Computed values

We ran transition-state theory on rev-vdW-DF2//r2SCAN+rVV10 on the reaction O-H* + WF6 → O-WF5* + HF at a full inhibitor layer of bis(dimethylamino)dimethylsilane (bound by SiMe2(NMe2)2 + H* → SiC4H12N* + C2H7N; 2.1 per nm²), less one molecule per cell, on amorphous SiO2 surface with an OH density of 4.1 nm⁻² (cell footprint 1.45 nm², gas pressure set to 10 Pa) (remark: not checked against measurements; one patch of a glass that a learned potential made; the reference layer relaxed to a lower form; the slab has a lower form; with estimated vibrations) and found that its Arrhenius activation energy of the reaction from the adsorbed state at 400 °C is 1.03 eV, its log10 of the rate constant from the adsorbed state in s⁻¹ at 400 °C is 3.5, its log10 of the rate constant of the reverse reaction in s⁻¹ at 400 °C is 10.9 and its log10 of the reactive sticking probability at 400 °C is -10.7. We ran transition-state theory on r2SCAN+rVV10 on the reaction Hf(NEtMe)4 → C12H31HfN4* + H* (by C-H scission; Hf(NEtMe)4 = tetrakis(ethylmethylamido)hafnium) at a full inhibitor layer of trimethoxy(propyl)silane (bound by Si(nPr)(OMe)3 → SiC5H13O2* + CH2O* + ½ H2; 2.0 per nm²), less one molecule per cell, on bare tungsten(110) (cell footprint 1.48 nm², gas pressure set to 10 Pa) (remark: not checked against measurements; an unconfirmed saddle; the reference layer relaxed to a lower form; with estimated vibrations) and found that its Arrhenius activation energy of the reaction from the adsorbed state at 250 °C is 0.36 eV, its log10 of the prefactor of the reaction from the adsorbed state in s⁻¹ at 250 °C is 9.4, its log10 of the rate constant from the adsorbed state in s⁻¹ at 250 °C is 6.0, its log10 of the rate constant of the reverse reaction in s⁻¹ at 250 °C is 4.3 and its log10 of the reactive sticking probability at 250 °C is -2.4. We ran transition-state theory on rev-vdW-DF2//r2SCAN+rVV10 on the reaction N-H* + Ru(EtCp)2 → N-Ru(EtCp)* + EtCpH (Ru(EtCp)2 = bis(ethylcyclopentadienyl)ruthenium) on amorphous Si3N4 with 4.3 NH2 and 4.3 NH per 100 Å² of surface (cell footprint 1.16 nm², gas pressure set to 10 Pa) (remark: this method missed its lab check on sticking probabilities; a higher saddle may lie on the way; a lower path may exist; crowded by its periodic images; its edge-sharing tetrahedra may be unusually reactive; one patch of a glass that a learned potential made; the slab has a lower form) and found that its Arrhenius activation energy of the reaction from the adsorbed state at 250 °C is 2.29 eV and its log10 of the rate constant from the adsorbed state in s⁻¹ at 250 °C is -9.8. When the reaction Ta(NMe2)5 → C10H29N5Ta* + H* (by C-H scission; Ta(NMe2)5 = pentakis(dimethylamido)tantalum) at a full inhibitor layer of acetic acid (bound by AcOH → C2H3O2* + ½ H2; 7.6 per nm²) on bare Ru(0001) (1.57 nm² cell, gas at 10 Pa) is calculated with transition-state theory on optB88-vdW//r2SCAN+rVV10 (remark: not checked against measurements; from a constrained structure, not a true saddle; the inhibitors move aside, over an unknown barrier; with estimated vibrations), the Arrhenius activation energy of the reaction from the adsorbed state at 250 °C is 4.92 eV, the log10 of the rate constant from the adsorbed state in s⁻¹ at 250 °C is -37.8 and the log10 of the reactive sticking probability at 250 °C is -50.4. When the reaction [C6H5O]* + MoO2Cl2 → Cl* + [C6H5O]MoO2Cl at a full inhibitor layer of phenol (bound by phenol + OH* → C6H5O* + H2O; 3.6 per nm²) on amorphous Al2O3 surface with an OH density of 7.2 nm⁻² (cell footprint 1.11 nm², gas pressure set to 10 Pa) is calculated with transition-state theory on rev-vdW-DF2//r2SCAN+rVV10 (remark: not checked against measurements; from a constrained structure, not a true saddle; one patch of a glass that a learned potential made; the products lie above the transition state; the slab has a lower form; with estimated vibrations), the Arrhenius activation energy of the reaction from the adsorbed state at 400 °C is 0.64 eV, the log10 of the rate constant from the adsorbed state in s⁻¹ at 400 °C is 6.6 and the log10 of the reactive sticking probability at 400 °C is -7.6. When the reaction Mo(NtBu)2(NMe2)2 → Mo(NtBu)2(NMe2)* + NMe2* (Mo(NtBu)2(NMe2)2 = bis(tert-butylimido)bis(dimethylamido)molybdenum) at a full inhibitor layer of bis(dimethylamino)dimethylsilane (bound by SiMe2(NMe2)2 → SiC4H12N* + C2H6N*; 1.1 per nm²), less one molecule per cell, on pristine (100) surface of TiN (cell footprint 1.78 nm², gas pressure set to 10 Pa) is calculated with transition-state theory on rev-vdW-DF2//r2SCAN+rVV10 (remark: not checked against measurements; an unconfirmed saddle; with estimated vibrations), the Arrhenius activation energy of the reaction from the adsorbed state at 250 °C is 1.69 eV, the log10 of the rate constant from the adsorbed state in s⁻¹ at 250 °C is -3.2, the log10 of the rate constant of the reverse reaction in s⁻¹ at 250 °C is -2.3 and the log10 of the reactive sticking probability at 250 °C is -0.1.